DFT results

BaMgBO3F in P-6 | DFT-PBE | atomic volume: 13.9 Å3/atom
Fe2Ni3 in R-3m, (10-11) slab, 8.5 Å slab | DFT-PBEsol | work function φ: 4.67 eV